Calculated properties

PBEsol predicts that Cs₄Pt₂S₂TeSe (Cm) (at 8 GPa) has a cell volume per atom of 26 Å³/atom. MACE-MPA-0 (machine-learned potential) gives Rb₂VMnF₆ (Fm3̄m) a cell volume per atom of 16 Å³/atom.